compound, symmetry, functional, remark, net spin moment [μB/atom]
BeCN2, Pc, DFT-r2SCAN, -, 0.00
CrNbWO6, P42nm, r2SCAN+U, -, 0.00
Au2(O2)F6, C2, r2SCAN+rVV10, the magnetic order is undecided, 0.00
Gd2Zn2O5, Pnma, DFT-r2SCAN, -, 0.00
Zr6CO8Se2, P-3m1, r2SCAN+rVV10, -, 0.00
ZnCo2HfO6, C2, r2SCAN+U, -, 0.00
Ti3InBi, I4/mmm, r2SCAN+rVV10, -, 0.00
ScInSb2, P1, r2SCAN+rVV10, -, 0.00